1. LiTbSe2 (space group R-3m, No. 166): DFT (r2SCAN) largest single-site spin moment (m_max) 5.942 μ_B